DFT results

With r2SCAN+rVV10, we obtain for the etch step H(g) → H (on the site's neighbour Si), with the surface's Si-Si parted (the first reaction of H• near the Si-Si back bond of (*Si)2(*SiH)SiH; biaxially strained by +2%) on silicon (100) surface in the 2×1 reconstruction with one hydrogen atom at each end of every dimer (1.23 nm² cell) a length of the new Si-H bond in the product of 1.51 Å.